First-principles data

When Ni(iPr-amd)2 adsorbed on Ni/Si-terminated NiSi(111) (iPr-amd: N,N'-diisopropylacetamidinate) is calculated with rev-vdW-DF2, the ΔE_ZPE upon adsorption is 0.01 eV, the net atoms-in-molecules (AIM) charge of the adsorbate is -1.38 e, the work function change upon adsorption at one adsorbate per 1.54 nm² is -1.35 eV and the ω_max of the adsorbate (harmonic) is 3050 cm^-1.

We ran rev-vdW-DF2 on atomic I adsorbed on Rh(111) and found that its ΔE_ZPE upon adsorption is 0.02 eV, its net atoms-in-molecules (AIM) charge of the adsorbate is -0.01 e, its work function change upon adsorption at one adsorbate per 1.01 nm² is -0.36 eV and its ω_max of the adsorbate (harmonic) is 131 cm^-1.

When cyclo[C(CH3)CH2CH2CH2CH] adsorbed on Al/Sc-terminated Al3Sc(111) is calculated with rev-vdW-DF2, the ΔE_ZPE upon adsorption is 0.01 eV, the net atoms-in-molecules (AIM) charge of the adsorbate is -0.11 e, the work function change upon adsorption at one adsorbate per 1.16 nm² is -0.52 eV and the ω_max of the adsorbate (harmonic) is 3062 cm^-1.

We ran rev-vdW-DF2 on Ta(N(CH3)2)5 adsorbed on N-terminated ε-TaN(10-11) (remark: some starts fell apart, so it may be short-lived) and found that its ΔE_ZPE upon adsorption is 0.1 eV, its net atoms-in-molecules (AIM) charge of the adsorbate is -0.23 e, its work function change upon adsorption at one adsorbate per 1.96 nm² is -0.85 eV and its ω_max of the adsorbate (harmonic) is 3096 cm^-1.

When Ir(211) with adsorbed CH3CH2CHCH2 is calculated with rev-vdW-DF2, the ΔE_ZPE upon adsorption is -0.03 eV, the net atoms-in-molecules (AIM) charge of the adsorbate is -0.08 e, the work function change upon adsorption at one adsorbate per 1.09 nm² is -0.64 eV and the ω_max of the adsorbate (harmonic) is 3016 cm^-1.

When the TiCl4/TiSi2(021) adsorption system (C49 phase, Si outermost layer, axes ordered a < c < b) is calculated with rev-vdW-DF2, the ΔE_ZPE upon adsorption is 0.01 eV, the net atoms-in-molecules (AIM) charge of the adsorbate is -0.14 e, the work function change upon adsorption at one adsorbate per 1.36 nm² is 0.15 eV and the ω_max of the adsorbate (harmonic) is 476 cm^-1.

When adsorbed Cl atom on Mo(110) is calculated with rev-vdW-DF2, the ΔE_ZPE upon adsorption is 0.03 eV, the net atoms-in-molecules (AIM) charge of the adsorbate is -0.60 e, the work function change upon adsorption at one adsorbate per 1.12 nm² is -0.06 eV and the ω_max of the adsorbate (harmonic) is 243 cm^-1.

We ran rev-vdW-DF2 on Cu(111) with adsorbed HN(CH3)2 and found that its ΔE_ZPE upon adsorption is 0.06 eV, its net atoms-in-molecules (AIM) charge of the adsorbate is 0.08 e, its work function change upon adsorption at one adsorbate per 0.9 nm² is -1.09 eV and its ω_max of the adsorbate (harmonic) is 3329 cm^-1.

When Al(N(CH3)2)F2 adsorbed on Al-terminated γ-TiAl(110) is calculated with rev-vdW-DF2, the ΔE_ZPE upon adsorption is 0.02 eV, the net atoms-in-molecules (AIM) charge of the adsorbate is -1.08 e, the work function change upon adsorption at one adsorbate per 1.37 nm² is 0.05 eV and the ω_max of the adsorbate (harmonic) is 3001 cm^-1.

We ran rev-vdW-DF2 on adsorbed Al(CH3)3 on Al-terminated Al3Ta(110) (remark: some starts fell apart, so it may be short-lived) and found that its ΔE_ZPE upon adsorption is 0.04 eV, its net atoms-in-molecules (AIM) charge of the adsorbate is -0.85 e, its work function change upon adsorption at one adsorbate per 1.4 nm² is -0.19 eV and its ω_max of the adsorbate (harmonic) is 2992 cm^-1.

When HN(CH3)2 adsorbed on Si-terminated hexagonal MoSi2(10-11) is calculated with rev-vdW-DF2, the ΔE_ZPE upon adsorption is 0.08 eV, the net atoms-in-molecules (AIM) charge of the adsorbate is -0.03 e, the work function change upon adsorption at one adsorbate per 1.07 nm² is -1.03 eV and the ω_max of the adsorbate (harmonic) is 3143 cm^-1.

We ran rev-vdW-DF2 on Ru(10-15) with adsorbed CH3CHCH2 and found that its ΔE_ZPE upon adsorption is -0.01 eV, its net atoms-in-molecules (AIM) charge of the adsorbate is -0.22 e, its work function change upon adsorption at one adsorbate per 1.35 nm² is -0.37 eV and its ω_max of the adsorbate (harmonic) is 3055 cm^-1.

When Al(N(CH3)2)2Cl adsorbed on Al-terminated Al3Ti(110) is calculated with rev-vdW-DF2, the ΔE_ZPE upon adsorption is 0.05 eV, the net atoms-in-molecules (AIM) charge of the adsorbate is -1.04 e, the work function change upon adsorption at one adsorbate per 1.4 nm² is -0.35 eV and the ω_max of the adsorbate (harmonic) is 3013 cm^-1.

When CH2CCCCH2 adsorbed on Co/Si-terminated CoSi2(110) is calculated with rev-vdW-DF2, the ΔE_ZPE upon adsorption is 0.1 eV, the net atoms-in-molecules (AIM) charge of the adsorbate is -2.17 e, the work function change upon adsorption at one adsorbate per 1.21 nm² is -0.33 eV and the ω_max of the adsorbate (harmonic) is 3097 cm^-1.

When Al/Co-terminated CoAl(110) with adsorbed AlCl is calculated with rev-vdW-DF2, the ΔE_ZPE upon adsorption is 0.05 eV, the net atoms-in-molecules (AIM) charge of the adsorbate is 0.72 e, the work function change upon adsorption at one adsorbate per 0.91 nm² is 0.38 eV and the ω_max of the adsorbate (harmonic) is 561 cm^-1.

We ran rev-vdW-DF2 on Co(Me-amd)2 adsorbed on Co/Si-terminated CoSi(100) (Me-amd: N,N'-dimethylacetamidinate) and found that its ΔE_ZPE upon adsorption is 0.13 eV, its net atoms-in-molecules (AIM) charge of the adsorbate is -0.97 e, its work function change upon adsorption at one adsorbate per 1.56 nm² is -1.42 eV and its ω_max of the adsorbate (harmonic) is 3068 cm^-1.

When SiHBr3 adsorbed on W(110) is calculated with rev-vdW-DF2 (remark: some starts fell apart, so it may be short-lived), the ΔE_ZPE upon adsorption is -0.02 eV, the net atoms-in-molecules (AIM) charge of the adsorbate is -0.18 e, the work function change upon adsorption at one adsorbate per 1.14 nm² is -1.05 eV and the ω_max of the adsorbate (harmonic) is 2110 cm^-1.